Formula, Space group, Method, Result
TaCoAl2, P4/mmm, r²SCAN, field gradient Vzz (Ta) 14.9 ×10²¹ V/m²; field gradient's asymmetry (Ta) 0.00; quadrupole coupling size (Ta) 1143 MHz; highest NQR line (Ta) 245 MHz; field gradient Vzz (Co) 2.95 ×10²¹ V/m²; field gradient's asymmetry (Co) 0.00
Na2PbPuS4, P2/m, r²SCAN, volume 24.2 Å³/atom
Er2Au5F21, P-1, r²SCAN, electron density of states mass 13 m_e; effective density of conduction states at 300 K 1.2e+21 per cm³; distance to the next conduction band 0.12 eV; hole mass 31 m_e; hole density of states mass 17 m_e; effective density of valence states at 300 K 1.7e+21 per cm³
Y6PdZn5, Immm, r²SCAN, formation energy -0.47 eV/atom
filled skutterudite NdOs4P12, -, r²SCAN, colour CIELAB (L*) 71; colour CIELAB (a*) 3; colour CIELAB (b*) 0.00; colour CIELAB (C*) 3
Mg4TiIn5, P4/mmm, r²SCAN, plasma frequency 5.19 eV; rms Fermi velocity 7.17 ×10⁵ m/s; resistivity times mean free path 14.8 ×10⁻¹⁶ Ω m²; lowest plasma frequency 3.51 eV; highest plasma frequency 5.85 eV; resistivity times mean free path along best axis 12.3 ×10⁻¹⁶ Ω m²
SrPdAs, I41md, r²SCAN, mean Bader charge (Sr) 1.43 e; mean Bader charge (Pd) -0.61 e; mean Bader charge (As) -0.82 e
Y2Zr2O5S2, I4/mmm, r²SCAN, hole mass (in the ab plane) 0.55 m_e
TiCoPt2, P4/mmm, r²SCAN, states at the Fermi level per eV per atom of its element (Ti 3d) 0.33; states at the Fermi level per eV per atom of its element (Co 3d) 0.30; states at the Fermi level per eV per atom of its element (Pt 5d) 0.12
NpB12 (neptunium dodecaboride), Fm-3m, r²SCAN, site moments (Np) 3.10 μB
CaAu6Al4, P-6m2, r²SCAN, permittivity at 633 nm (ε1) -14; permittivity at 633 nm (ε2) 19
Zr3Cu4Ge2, P-62m, r²SCAN, reflectance (450 nm) 50 %; reflectance (550 nm) 50 %; reflectance (633 nm) 52 %; reflectance (650 nm) 52 %
CoMnS4, P21/c, r²SCAN, bulk over shear modulus 1.28; longitudinal sound speed 6.79 km/s; transverse sound speed 4.20 km/s; mean sound speed 4.63 km/s; Debye temperature 569 K; minimum lattice thermal conductivity 1.4 W/(m K)
NaLiY2Cl8, Cmmm, r2SCAN+rVV10 shifted to the HSE06 gap, refractive index at 589 nm (along a) 1.77; refractive index at 589 nm (along b) 1.71; refractive index at 589 nm (along c) 1.75
HfIrPt, Cmcm, r²SCAN, volume 16.8 Å³/atom
AgGaSiS4, I-4, r²SCAN, field gradient Vzz (Ag) 4.71 ×10²¹ V/m²; field gradient's asymmetry (Ag) 0.00; field gradient Vzz (Ga) -0.089 ×10²¹ V/m²; field gradient's asymmetry (Ga) 0.00; quadrupole coupling size (Ga) 0.367 MHz; highest NQR line (Ga) 0.184 MHz